{"formula": "Si(100)-(2×1), with one H on each dimer atom", "case": "etch step H(g) → H (on the site's own Si), with the surface's Ge-Si parted (the first reaction of H• near the Si-Si dimer bond of (*Ge)2(*SiH)SiH; Ge in place of two of the site's Si neighbours), 1.18 nm² cell", "xc": "RPBE//r2SCAN+rVV10", "remark": "not checked against measurements", "reaction energy from the separated reactants to the product [eV]": -1.08}
{"formula": "hydroxylated monoclinic ZrO2(-111), with 2.3 terminal OH, 2.3 bridging OH and 2.3 H2O per nm²", "case": "etch step *Zr + *OH + HBr(g) → *Zr-Br + H2O(g) (HBr turning OH into H2O), supercell cross-section 1.33 nm²", "xc": "rev-vdW-DF2//r2SCAN+rVV10", "remark": "not checked against measurements", "ΔE_rxn with reactants and products at infinite separation [eV]": -0.48, "energy change on forming the adsorbed products from the separated reactants [eV]": -1.53, "energy required to desorb the volatile reaction product [eV]": 1.05}
{"formula": "Si2N2O (amorphous)", "case": "reaction Si-N + H2O → Si-OH + H-N of one molecule with one Si-N bond, single 1.88 Å bond picked for low TS energy, attacked Si 4-fold coordinated by N, leaving N 3-fold coordinated by Si with its other bonds at 89° and 156° to this one", "xc": "r2SCAN+rVV10", "remark": "this method missed its lab check on reaction energies; a learned potential made the glass", "ΔEr with respect to the isolated gas molecule and the empty glass host (exothermic if < 0) [eV]": -1.40}
{"formula": "surface reaction cyclo[CH2CH2CH2CH2CH2CH2](ads) → cyclo[CH2CH2CH2CH2CH2CH](ads) + H(ads) on TiN(100) with mixed N/Ti termination", "xc": "rev-vdW-DF2", "remark": "not checked against measurements", "ΔE of reaction with adsorbates at infinite separation [eV]": 1.08}
{"formula": "Cu2O(100) with 5.6 bridging OH per nm² (a model of copper's native oxide)", "case": "reaction O-H* + Ru(EtCp)(dmpd) → O-Ru(EtCp)* + Hdmpd (Ru(EtCp)(dmpd) = (2,4-dimethylpentadienyl)(ethylcyclopentadienyl)ruthenium), 1.43 nm² cell", "xc": "rev-vdW-DF2//r2SCAN+rVV10", "remark": "not checked against measurements", "reaction energy from the separated reactants to the adsorbed products [eV]": -0.17, "reaction energy between isolated reactants and isolated products [eV]": 0.58, "reaction energy for desorption of the gaseous product [eV]": 0.75}
{"formula": "dissociation of surface-bound cyclo[CH(SiH2)CHCHCHCH] into cyclo[CH(SiH)CHCHCHCH]* and H* on CoSi2(111) terminated by Si", "xc": "rev-vdW-DF2", "remark": "not checked against measurements", "ΔE of reaction with adsorbates at infinite separation [eV]": -0.39}
{"formula": "decomposition of SiH2Cl2* to SiH2Cl* + Cl* over silicon-terminated NbSi2(10-12) with preadsorbed iodine (5.2 atoms/nm²)", "case": "cell cross-section 1.53 nm^2", "xc": "optB88-vdW//rev-vdW-DF2", "remark": "not checked against measurements; the surface itself rearranges", "ΔE of reaction with adsorbates at infinite separation [eV]": -0.59}
{"formula": "loss of one I atom from adsorbed SiF3I to the Ni/Si-terminated NiSi(111) surface, leaving SiF3* and I*", "xc": "optB88-vdW//rev-vdW-DF2", "remark": "not checked against measurements", "ΔE of reaction with adsorbates at infinite separation [eV]": -1.53}
{"formula": "amorphous SiO2 with 4.1 OH per nm²", "case": "reaction O-H* + O-Zr(NMe2)3* → (O)2Zr(NMe2)2* + HNMe2 (later ligand exchange; following O-H* + Zr(NMe2)4 → O-Zr(NMe2)3* + HNMe2; the grafted Zr is bonded to one O of the surface), 1.45 nm² cell", "xc": "r2SCAN+rVV10", "remark": "not checked against measurements; one patch of a glass that a learned potential made", "reaction energy to separated products at the most favorable site found [eV]": -0.18}
{"formula": "the reaction Mo(CH2CHCH2)(CH2CHCH)* → Mo(CH2CHCH2)* + CH2CHCH* on Mo(110)", "xc": "rev-vdW-DF2", "remark": "this method puts whole depositions too far uphill", "ΔE of reaction with adsorbates at infinite separation [eV]": -0.05}
{"formula": "Si(CH3)3* fragmentation step giving Si(CH3)2* + CH3* on an Ir(111) slab", "xc": "optB88-vdW//rev-vdW-DF2", "remark": "not checked against measurements", "ΔE of reaction with adsorbates at infinite separation [eV]": -0.41}
{"formula": "the reaction HN(CH3)2* → CH3NHCH2* + H* on W(110)", "xc": "RPBE//rev-vdW-DF2", "remark": "not checked against measurements", "ΔE of reaction with adsorbates at infinite separation [eV]": -0.53}